Task: estimate the r2SCAN result for substitutional Ga on the Ti site in amorphous Ti38B25N37 (site-averaged) (remark: not checked against measurements; a learned potential made the glass; sites were chosen for an easy hop of the host's atom).
Answer: binding energy to a neighbouring Ti vacancy (positive if they attract) 0.06 eV

Task: estimate the PBEsol on r2SCAN geometries result for substitutional P on the Ti site in amorphous Ti38B25N37 (site-averaged) (remark: not checked against measurements; a learned potential made the glass; only 1 site gave a value; sites were chosen for an easy hop of the host's atom).
Answer: binding energy to a neighbouring Ti vacancy (positive if they attract) 1.09 eV and activation energy of the vacancy hop relative to Ti's own (barrier difference less binding) -0.52 eV